First-principles data

Calculations on KLaO6Ti2 (Amm2, orthorhombic) (+1% uniaxial strain along [001]) with DFT-PBE yield a theoretical smallest direct gap of 2.611 eV. Calculations on ordered NbAs0.5P0.5 (Imm2, orthorhombic) (+1% uniaxial strain along [100]) with MACE-MPA-0 (machine-learned potential) yield a lowest optical phonon at the zone centre (negative if imaginary) of 122.1 cm⁻¹. With DFT (LDA), we obtain for BN (P-6m2, hexagonal) a bulk modulus of 144 GPa. As measured, BN (cubic, F-43m) has a bulk modulus of 369 GPa. Calculations on GeHfP4Sn2 (Cm, monoclinic) with PET-OMAD-S (machine-learned potential) yield a volume of 26 Å³ per atom. With DFT-PBEsol, we obtain for NaNbSe2 (P63/mmc) (remark: without LO-TO splitting) a highest zone-center phonon of 315 cm⁻¹. With MACE-MPA-0 (machine-learned potential), we obtain for BiLi2NbO6 (R3, rhombohedral) (-0.5% biaxial strain in the (0001) plane) an energy relative to the unstrained cell of 0.344 meV/atom and a mean in-plane stress, positive in tension of -0.957 GPa. Calculations on CdZnTe2 (P3m1) (+1.5% biaxial strain in the (0001) plane) with PBEsol+D3 yield a hole mass (harmonic mean over directions) of 0.220 m_e, an energy relative to the unstrained cell of 3.688 meV/atom and a mean in-plane stress, positive in tension of 1.273 GPa. With DFT (r2SCAN), we obtain for Ga3P2Sb (P3m1, trigonal) (-3% biaxial strain in the (0001) plane, other dimensions held) an energy relative to the unstrained cell of 25.63 meV/atom and a mean in-plane stress, positive in tension of -6.216 GPa. Calculations on Ca2H3PO6 (P-62m) with SevenNet-0 (machine-learned potential) yield a volume of 11 Å³ per atom. Calculations on ilmenite-type CaO3Sn with rSCAN yield a theoretical smallest direct gap of 4.061 eV. Calculations on O6Si2Sn (C222, orthorhombic) with HSEsol yield a theoretical band gap of 5.1 eV. Calculations on Co2Fe3Ni (P4/mmm, tetragonal) with DFT-PBEsol yield a lattice constant a of 2.836 Å, a lattice constant c of 8.197 Å, a density of 8.669 g/cm³ and a mean distance to the nearest neighbour of 2.421 Å. Calculations on rutile O2Sn (at 4 GPa) with PBE0@PBE yield a theoretical smallest direct gap of 3.670 eV. Measurements on O2Sn (P42/mnm) find a band gap of 3.5 eV (n-type electrode). With DFT-PBEsol, we obtain for CSi2 (Cm, monoclinic) a mean distance from the C site to its 4 nearest neighbours of 1.903 Å. Calculations on ordered Ta0.5Nb0.5Te4 (P422, tetragonal) with PET-MAD-S 1.6 (machine-learned potential) yield a lowest optical phonon at the zone centre (negative if imaginary) of 61.64 cm⁻¹. Calculations on AuMn (C2/m, monoclinic) with DFT-PBEsol yield a magnetic moment of 0.0 μB per atom.